We ran an optimally tuned hybrid (PBE-based) on lithium hexafluoroplumbate (P-31m) and found that its tuned short-range Fock exchange fraction α is 39.1 % and its ⟨r²⟩ − ⟨r⟩² of the Wannier function used for tuning is 0.60 Å².